First-principles data

Crystal & System & Functional & Remark & C_Q(⁶⁷Zn) [MHz] \\
\hline
amorphous Ga-Zn oxide (Ga:Zn = 1:5) & Zn atom (bonded to 3 O; to 4 O without the defect; 2.55 Å from the defect) at an O vacancy (charge +2; the missing O was bonded to 4 Zn; nearest metals Zn at 2.1 Å, Zn at 2.6 Å, Zn at 2.7 Å, Zn at 2.8 Å and Zn at 3.4 Å) & LAK on r²SCAN geometries & such values missed their lab check; a learned potential made the glass & 48.9 \\